With r²SCAN on HSE06 geometries, we obtain for Ca on Hf's site next to Si on Hf's site in monoclinic HfO2 (P21/c) (charge -1, spin 1/2, about C1 symmetry, nucleus: Si with 5 O at 1.67 to 1.84 Å, part of the defect, 1.73 Å from the atom with the most spin) (remark: this charge is never the stable one) a net spin on the atom (in its Voronoi cell) of -0.004 electrons.

Calculations on the reaction Al(N(CH3)2)2* + RuCl4* → Al(N(CH3)2)2Cl* + RuCl3* on Al/Ru-terminated RuAl(110) with optB88-vdW//rev-vdW-DF2 (remark: this method puts whole depositions too far uphill) yield a reaction energy (each species adsorbed separately) of -0.13 eV.

Calculations on the V(Ge)–B(Ge) pair in zinc-blende Si0.5Ge0.5 (chemically ordered alloy, total spin moment of 1 μ_B in the 0 charge state and 0 μ_B in the -1 charge state) with DD-r²SCAN + one-dimensional multiphonon theory with HSE06 coupling (remark: the same atoms are lower as another defect; the spin is unsure; a lower electronic state was found; from an extrapolated curve; near or past the s-wave limit, so it only shows fast capture; such values missed their lab check badly, and real capture can be far faster) yield a direct multiphonon capture cross-section at 300 K (hole capture at charge -1) of 2.2e-13 cm².

With HSE06 on r²SCAN geometries, we obtain for interstitial Be at the Ga core of the 30° Shockley partial in GaSb (F-43m) (Burgers vector 1/6⟨112⟩, line along ⟨110⟩, glide plane (111), core structure: glide set, with its core atoms paired along the line, one defect per 17.3 Å of line) (remark: the same calculation in r2SCAN missed its lab check in Si; an electronic state is unsure) a binding energy to the dislocation (positive if they attract, charge 0) of 0.82 eV.

With HSE06 (partly with r²SCAN force constants) + T-matrix and Boltzmann transport, we obtain for the point defect B(i) in rhombohedral IGZO (ZnInGaO4) (R3m, No. 160) (ordered host, 1×10²⁰ defects per cm³ in charge state +3, excluding free-carrier scattering) (remark: the same calculation in r2SCAN missed its lab check on dopants that give free carriers; the defect's scattering is probably a little low; the real, disordered material conducts heat much less well) a mean phonon-defect scattering rate (0.5 THz) of 0.23 ns⁻¹, a mean phonon-defect scattering rate (1 THz) of 5.1 ns⁻¹, a mean phonon-defect scattering rate (1.5 THz) of 55 ns⁻¹, a mean phonon-defect scattering rate (2 THz) of 200 ns⁻¹, a mean phonon-defect scattering rate (3 THz) of 110 ns⁻¹ and a mean phonon-defect scattering rate (4 THz) of 140 ns⁻¹.

Calculations on the reaction Rh(hfac)(CO)2(g) + 9/4 N2H4(g) → Rh(s) + CO2(g) + 4 HCN(g) + 2 CO(g) + 1/4 N2(g) + 6 HF(g) (hfac: hexafluoroacetylacetonate) with CCSD(T) with measured sublimation enthalpies yield a reaction enthalpy at 298 K of -0.88 eV.

With r²SCAN-D4//rev-vdW-DF2, we obtain for the sublimation 1/2 Zn2(C7H21N2SSi2)2(Me)2(s) → ZnC8H24N2SSi2(g) (C7H21N2SSi2 has SMILES C[S+]([N-][Si](C)(C)C)[N-][Si](C)(C)C) (molecular crystal, space group P21/c, Z = 4 in the primitive cell) (remark: the same calculation in rev-vdW-DF2 missed its lab check on differences between like compounds) a static sublimation energy (no vibrations) of 112.4 kJ/mol and a sublimation enthalpy at 298 K (estimated as the static energy minus 2RT) of 107.5 kJ/mol.

Calculations on the elementary step SiH2Cl2* → SiH2Cl* + Cl* on NiSi(111) (Ni/Si termination, CH2CHCH2 precoverage 1.7 nm⁻²) (in-plane cell area 1.16 nm²) with harmonic transition-state theory on optB88-vdW//rev-vdW-DF2 (remark: the same calculation in rev-vdW-DF2 missed its lab check on clean surfaces' barriers; the saddle is mainly another motion than the bond's breaking) yield a log10 of the forward rate constant in s⁻¹ (200 °C) of 9.8, a log10 of the forward rate constant in s⁻¹ (300 °C) of 10.1, a log10 of the forward rate constant in s⁻¹ (400 °C) of 10.3 and a log10 of the backward rate constant in s⁻¹ (300 °C, per site at unit coverages) of -1.6.

Calculations on H interstitial in amorphous In-Sn-Zn-O (In:Sn:Zn = 1:1:1) (number of atoms: 150, sample index: 2) with HSE06 (remark: a learned potential made the glass; not checked against measurements; the RPA puts such levels lower in energy) yield a transition level below conduction band (+1/-1, between each charge's most stable site, counting only the hydride at -1) of -1.25 eV and a transition level below conduction band (+1/-1, between each charge's most stable site) of -0.74 eV.

Calculations on the reaction TiCpCl3* → Ti(cyclo[CCHCHCHCH])Cl3* + H* on Al-terminated Al3Ti(110) precovered with 2.9 CH3CH(CH2)CH3 per nm² (in-plane cell area 1.4 nm²) with r²SCAN+rVV10//rev-vdW-DF2 (remark: the same calculation in rev-vdW-DF2 missed its lab check on clean surfaces' barriers; the program warned about an electronic state; the layer rearranges into a higher form than its reference, and a lower one may exist; the search may have missed a lower arrangement of the layer) yield an activation barrier from the adsorbed reactant of 1.04 eV.

Calculations on Mg replacing Ga near the interface of Si3N4 on the polar Al0.25Ga0.75N surfaces (interface 1: metal-face Al0.25Ga0.75N(0001)/Si3N4, 3.1 Å into Al0.25Ga0.75N) with HISS (remark: one site in one model; shallow levels aren't counted) yield a stable charge across the gap of Al0.25Ga0.75N of -1 e.

With r²SCAN, we obtain for Si on La's site next to Si on La's site in hexagonal La2O3 (P-3m1) (charge 0, C1 but nearly Cs symmetry, local vibrational mode: the 4th highest of 6) a share of the mode's kinetic energy (on an O 1.67 Å from the defect's Si) of 0.40, a share of the mode's kinetic energy (on an O 1.66 Å from the defect's Si) of 0.31, a share of the mode's kinetic energy (on the defect's Si with the shorter distance to its nearest O) of 0.17 and a share of the mode's kinetic energy (on an O 1.64 Å from the defect's Si) of 0.09.

Calculations on an F atom (bonded to Al of the surface) of the adsorbed product of the step WF6 → WF5* + F* on bare Al(111) (coverage 0.91 per nm²) with RPBE ΔSCF on r²SCAN+rVV10 geometries (remark: not checked against measurements; the product may have lower forms) yield a core-level F 1s binding-energy shift (relative to F bonded to W in gaseous WF6, after adding the adsorbate-free surface's work function) of -5.53 eV.

With HSE06, we obtain for an O dangling bond (backed by one Si) with added F near the interface of SiO2 on the polar faces of 4H-SiC (3.3 Å from interface 1 on the amorphous SiO2 side, Si-face (0001) 4H-SiC/SiO2 interface) (remark: one site in one model; the site was built around H, so may be tight; a lower structure may be missing; the passivant doesn't stay bonded at the defect; the defect moves or rebonds away from this site; its depth differs with its charge; not checked against measurements) a binding energy (positive if bound) relative to interstitial F 3.2 Å into the amorphous SiO2 (Fermi level at the VBM of 4H-SiC) of 5.44 eV, a binding energy (positive if bound) relative to interstitial F 3.2 Å into the amorphous SiO2 (Fermi level at mid-gap of 4H-SiC) of 2.43 eV and a binding energy (positive if bound) relative to interstitial F 3.2 Å into the amorphous SiO2 (Fermi level at the CBM of 4H-SiC) of 1.05 eV.

With r²SCAN, we obtain for an O atom (bonded to 1 In and 2 Ga; 2.75 Å from the defect) at interstitial H (charge -1; as H on metal; nearest metals In at 1.8 Å, In at 2.3 Å, Ga at 2.4 Å, Ga at 2.6 Å and Ga at 2.9 Å) in non-crystalline In-Ga oxide of metal composition In:Ga = 3:1 (remark: such values missed their lab check; a learned potential made the glass; it may ionize in a larger cell; usually not the lowest form at this charge) a quadrupole coupling C_Q of ¹⁷O of 4.95 MHz and a field-gradient asymmetry η of 0.66.

Calculations on the reaction Ru(chd)(CO)3* → Ru(chd)(CO)2* + CO* on Ru(0001) precovered with 7.5 CO per nm² (1.59 nm² cell, chd: 1,3-cyclohexadiene) with harmonic transition-state theory on r²SCAN+rVV10//rev-vdW-DF2 (remark: the same calculation in rev-vdW-DF2 missed its lab check on clean surfaces' barriers; may be too fast, as any rise to the separated fragments isn't counted) yield a log10 of the forward rate constant in s⁻¹ (200 °C) of 10.0, a log10 of the forward rate constant in s⁻¹ (300 °C) of 10.7, a log10 of the forward rate constant in s⁻¹ (400 °C) of 11.1 and a log10 of the reaction probability per collision from the gas (300 °C, if the layer doesn't block it) of 0.0.

With optB86b-vdW on r²SCAN geometries, we obtain for the point defect W(Ti) in orthorhombic titanium disilicide (TiSi2) (Cmcm, No. 63) (chemical potentials bounded by the elemental phases or spontaneous vacancy formation, competing compounds not considered) (remark: not checked against measurements) a solution energy (Ti-rich, W from bulk W) of 1.85 eV and a solution energy (Si-rich, W from bulk W) of 0.16 eV.

Calculations on an F atom (in F2N; bonded to N; one of 2 alike) of reacted NF3 (split into F2N (on Pd) and F (on Pd)) on bare Pd(111) slab (adsorption density 0.95 nm⁻²) with RPBE ΔSCF on r²SCAN+rVV10 geometries (remark: not checked against measurements; other products may be lower) yield a core-level F 1s binding-energy shift (relative to F bonded to N in gaseous NF3, after adding the adsorbate-free surface's work function) of -4.70 eV.

Calculations on a single palladium adatom at the B-type step edge, with its triangular microfacet, on iridium (111) with RPBE yield an energy at the step's foot relative to the terrace of -0.522 eV.

Calculations on the ligand redistribution MoF6(g) + GeH4(g) → MoHF5(g) + GeH3F(g) with transition-state theory with Eckart tunneling on ωB97M-V//ωB97X-D3(BJ) (remark: not checked against measurements) yield a log10 of the rate constant in cm³ molecule⁻¹ s⁻¹ (100 °C, high-pressure limit) of -29.0, a log10 of the rate constant in cm³ molecule⁻¹ s⁻¹ (200 °C, high-pressure limit) of -25.6, a log10 of the rate constant in cm³ molecule⁻¹ s⁻¹ (300 °C, high-pressure limit) of -23.3 and a log10 of the rate constant in cm³ molecule⁻¹ s⁻¹ (400 °C, high-pressure limit) of -21.7.

Calculations on the Zn(Ga)–Zn(Ga) pair in 3C-gallium monophosphide (charge -1, spin 1/2, about C2v symmetry, nucleus: P with 4 Ga at 2.35 to 2.37 Å, 3.84 Å from the atom with the most spin, mean of 4 alike) with PBEsol on HSE06 geometries (remark: probably depends on the cell's size) yield a net spin on the atom (in its Voronoi cell) of 0.016 electrons.

Calculations on a one-layer AgGaP2Se6 sheet adopting the CuInP2S6 structure (structure relaxed starting from a polar configuration) with PBEsol (remark: not checked against measurements; it has no polar well) yield a lattice constant of 6.324 Å, a thickness between its outer atomic planes of 3.42 Å and an electrostatic potential step (vacuum above minus below) of 0.000 V.

With PBE0-D3(BJ)//ωB97X-D3(BJ), we obtain for the gas-phase ion-pair formation e⁻ + La(NH2)(OEt)2 → La(OEt)2⁺ + NH2⁻ + e⁻ (remark: not checked against measurements) a thermochemical threshold energy at 0 K of 7.92 eV.

With r²SCAN-D4/SMD//B3LYP-D4 with no outer waters, we obtain for the aqueous conversion of [La(C2H3O2)2(H2O)5]⁺ (distorted capped square antiprismatic, singlet, ligand bound by 4 carboxyl O) to [La(C2H3O2)2(H2O)6]⁺ (capped square antiprismatic, singlet, ligand bound by 3 carboxyl O) (balanced by liquid water; ligand, in any protonation state: acetate) (remark: not checked against measurements) a standard Gibbs energy change at 25 °C of 2.6 kJ/mol.